Calculated properties

Crystal, Space group, Case, Method, Remark, Result
monoclinic zirconium dioxide, P2₁/c, "Ni-for-Zr substitution (Ni(Zr)), charge -2, spin 1, about C1 symmetry, nucleus: O with 3 Zr at 2.11 to 2.21 Å and 1 Ni at 2.21 Å, 2.21 Å from the atom with the most spin", PBEsol on HSE06 geometries, -, isotropic hyperfine parameter a for ¹⁷O -17.3 MHz; anisotropic part b of the ¹⁷O hyperfine interaction (A∥ = a_iso + 2b) -4.00 MHz; CQ(¹⁷O) -1.69 MHz; Voronoi atomic spin population ρ 0.045 electrons
InGaZnO4 (R3m) with V on 11.1% of the In sites (1.4×10²¹ cm⁻³), -, "crystal with Ga and Zn in separate layers, periodic array of neutral dopants, at the undoped r2SCAN lattice, site symmetry m, no spin-orbit coupling", r2SCAN, "not checked against measurements; another form is close in energy, and other methods may prefer it; the relaxation didn't fully converge", "calculated first moment of the majority-spin V d-derived in-gap band, measured from the VBM 1.54 eV; calculated bottom of the majority-spin V d level in the gap, above the valence band edge 1.47 eV; calculated upper band edge of the in-gap V d level (majority spin) above the VB edge 1.61 eV; electron filling of the spin-majority V d-derived gap level 100 %; share on V of the majority-spin V d level in the gap 86 %"
rutile germania, P4₂/mnm, "Cd-for-Ge substitution (Cd(Ge)), charge 0, spin 1, about D2h symmetry, nucleus: Ge with 6 O at 1.84 to 1.91 Å, 3.48 Å from the atom with the most spin, mean of 4 alike", HSE06, the isotropic part lacks core polarization, ⁷³Ge hyperfine principal value A1 (ordered by increasing magnitude) 2.98 MHz; intermediate-magnitude principal value of the ⁷³Ge hyperfine tensor 3.42 MHz; ⁷³Ge principal hyperfine coupling constant (largest in magnitude) 3.48 MHz
amorphous In-Zn oxide (In:Zn = 5:1), -, "12 Zn atoms, defect-free, quenched sample 5", r2SCAN, such values missed their lab check; a learned potential made the glass, overall mean magnitude of the ⁶⁷Zn NMR quadrupolar coupling C_Q 19.4 MHz; site-averaged magnitude of the ⁶⁷Zn NMR quadrupolar coupling C_Q (9 sites with 4 O in the first coordination shell) 20.9 MHz; site-averaged magnitude of the ⁶⁷Zn NMR quadrupolar coupling C_Q (3 sites with 5 O in the first coordination shell) 15.1 MHz
β-silicon nitride, -, "Si-B pair (Si(N)–B(Si)), charge +1, spin 1/2, on the N site with 3 Si at a mean 1.73 Å, about C1 symmetry, nucleus: Si with 1 N at 1.94 Å, 1 B at 2.17 Å and 2 Si at 2.21 Å, part of the defect and with the most spin", r²SCAN on HSE06 geometries, -, Voronoi atomic spin population ρ 0.346 electrons
a Ga vacancy near the interface of SiO2 on the polar faces of GaN, -, "3.9 Å into the GaN from interface 2, the N face, (000-1), of GaN against SiO2, at a site bonded to 4 N", HISS, one site in one model; shallow levels aren't counted; the defect moves or rebonds away from this site, equilibrium trap charge state with the Fermi level at Ev of GaN 4 e; stable defect charge state at EF = EC of GaN -3 e
zinc-blende GaAs, F-43m, "O on As's site next to a vacancy of Ga, charge -2, C3v symmetry, local vibrational mode: the only one, 2-fold degenerate", r2SCAN, the cell may be too small, ν_harm(¹⁸O) − ν_harm(¹⁶O) for isotopic substitution of the defect O -21.1 cm^-1
CH₃CH(CH₃)OH adsorbed on Ir(111) already carrying 2.9 CH₂CHCH₂ adsorbates per square nanometre, -, 1.03 nm² cell, rev-vdW-DF2, "the layer rearranges into a higher form than its reference, and a lower one may exist", total net Bader charge summed over the adsorbate atoms 0.07 e; work function shift upon adsorption -0.10 eV; harmonic ν_max of the adsorbate 3513 cm^-1